First-principles data

When orthorhombic Hf-Pt-Cu compound HfPt6Cu5 [Cmmm] is calculated with DFT-r2SCAN, the formation energy per atom is -0.47 eV per atom.
When Fr3Cd2Cl7 [I4/mmm] is calculated with r2SCAN+rVV10, the formation energy per atom is -1.92 eV per atom.
We ran DFT-r2SCAN on monoclinic V-Ni-Rh compound V4Ni2Rh3 [C2/m] and found that its formation energy per atom is -0.29 eV per atom.
When tetragonal Sr-Mg-Pd compound SrMg9Pd2 [I41/amd] is calculated with DFT-r2SCAN, the formation energy per atom is -0.29 eV per atom.
When hexagonal Y-Ir-Cu-Al compound Y3Ir2CuAl3 [P-62m] is calculated with DFT-r2SCAN, the formation energy per atom is -0.79 eV per atom.
When monoclinic Fe-Pd-Pt compound Fe5Pd2Pt5 [C2/m] is calculated with DFT-r2SCAN, the formation energy per atom is -0.23 eV per atom.
We ran DFT-r2SCAN on Ba2AgZn6Ga [C2/m] and found that its formation energy per atom is -0.22 eV per atom.
When Sc2AgGa3 [P3m1] is calculated with DFT-r2SCAN, the formation energy per atom is -0.56 eV per atom.
We ran DFT-r2SCAN on orthorhombic Zr-Ga compound ZrGa [Cmcm] and found that its formation energy per atom is -0.72 eV per atom.
We ran r2SCAN+rVV10 on monoclinic rubidium plutonium bromide (Rb3PuBr6) [P21/c] and found that its formation energy per atom is -1.99 eV per atom.
When monoclinic Ba-Ag-Au compound Ba5Ag2Au5 [C2/m] is calculated with DFT-r2SCAN, the formation energy per atom is -0.65 eV per atom.
We ran DFT-r2SCAN on Nd2B8O15 [P2/c] and found that its formation energy per atom is -2.88 eV per atom.